DFT results

Within mTASK, the (110) surface of zinc dioxide (ZnO₂) (space group Pa3̄, No. 205) (6.9 Å film) is found to have an ionization energy of 5.4 eV.
The (110) surface of Ge1 I3 In1 (space group Cmcm, No. 63) (8.3 Å film) was studied in PBEsol, where its ionization energy equals 5.5 eV.